When the rhombohedral ordered AlP₀.₂As₀.₈(112̄0) surface [R3m] (8.0-Å-thick slab) is calculated with rev-vdW-DF2, the ionization potential is 5.60 eV.